Formula, System, Method, Minimum Zn–Si separation [Å], Minimum Zn–Ti separation [Å], Zn solute Bader net charge [e], "Δδ_n (normal expansion, relative to clean GB) [Å]"
substitutional Zn on Si sites at the (131) twin boundary in C54 TiSi2, "2.74 solute atoms nm⁻², cell setting with a shortest and c longest", r²SCAN, 2.46, 2.47, -0.33, -0.06